DFT results

[r²SCAN on HSE06 geometries] c-boron nitride, C_N–Vac_N pair, charge +1, spin 1/2, about Cs symmetry, nucleus: B with 3 N at 1.48 to 1.49 Å, 2.92 Å from the atom with the most spin, mean of 2 alike: C_Q(¹¹B) = 3.49 MHz, atomic spin population (Voronoi partitioning) = 0.182 electrons